PET-OMat-S (machine-learned potential) gives IrCaSr2 (Pnma) a bulk modulus of 29 GPa.
DFT (r2SCAN) gives Tl8S2TeSe (P-1) a bulk modulus of 16 GPa.
PET-OMat-S (machine-learned potential) predicts that KGeTe3 (P-1) has a bulk modulus of 11 GPa.
PET-MAD-S 1.6+D3(BJ) (machine-learned potential) predicts that PdRb2Br3I (Amm2) has a bulk modulus of 12 GPa.
DFT-PBEsol predicts that K2GeF6 (P-3m1) has a bulk modulus of 30 GPa.
PET-OMat-S (machine-learned potential) predicts that Al6NiTi (C2/m) has a bulk modulus of 104 GPa.
PET-OMAD-S (machine-learned potential) predicts that AlGaBAs3 (Cm) has a bulk modulus of 82 GPa.
DFT-PBEsol gives CsLaIn2I6 (R3) a bulk modulus of 10 GPa.
DFT-PBEsol predicts that CoHf3Ge2 (Pnma) has a bulk modulus of 146 GPa.
DFT-PBEsol predicts that Mg2RuSn (P63/mmc) has a bulk modulus of 92 GPa.
DFT-PBEsol predicts that HgCd2MgSe4 (I-42m) has a bulk modulus of 50 GPa.
MACE-MPA-0 (machine-learned potential) predicts that SnZr2Pb3O9 (Cm) has a bulk modulus of 114 GPa.
PET-OMat-S (machine-learned potential) gives Mo2V2Si7Ge (Cm) a bulk modulus of 181 GPa.
DFT-PBEsol gives Zr6GaBi2 (P-62m) a bulk modulus of 112 GPa.
Stillinger-Weber (force field) predicts that Zn2SeTe (I-42d) has a bulk modulus of 75 GPa.
PET-OMat-S (machine-learned potential) predicts that PrY3Cu8P8 (I4mm) has a bulk modulus of 105 GPa.